{"compound": "α-cristobalite SiO2(101) slab terminated with F at an areal density of 4.9 nm⁻²", "system": "etch step (*O)SiF3 + HF(g) + H2O(g) → *OH + H2O(g) + SiF4(g) (HF breaking the last Si-O back bond, with H2O as the proton's relay; once the site has reacted with 2 HF), 1.63 nm² surface cell", "method": "r²SCAN+rVV10", "remark": "the saddle covers only a later part of the step", "change in zero-point energy from the adsorbed reactant to the transition state [eV]": 0.03, "change in zero-point energy from the separated reactants to the transition state [eV]": 0.21}
{"compound": "(2×1)-reconstructed Si(100) surface with each dimer atom capped by a single H", "system": "etch step (*Si)2(*SiH)SiH + HCl(g) → (*Si)(*SiH)SiHCl + *SiH (HCl breaking the Si-Si back bond; biaxially strained by +2%), 1.23 nm² surface cell", "method": "r²SCAN+rVV10", "change in zero-point energy from the adsorbed reactant to the transition state [eV]": -0.05, "change in zero-point energy from the separated reactants to the transition state [eV]": -0.02, "ZPE correction to the reactant adsorption energy [eV]": 0.03, "ΔZPE_rxn (separated reactants → product) [eV]": 0.07}
{"compound": "otherwise H-terminated Si(110)", "system": "reaction B2H6(g) → BH3* + BH3(g) (dissociative adsorption) at two bonded surface atoms (bare Ge and bare Ge), 1.25 nm² surface cell", "method": "r²SCAN+rVV10", "remark": "the saddle covers only part of the step", "difference in zero-point energy between the transition state and the adsorbed state [eV]": -0.09, "ZPE correction to the apparent activation barrier, measured from the separated reactants [eV]": -0.07}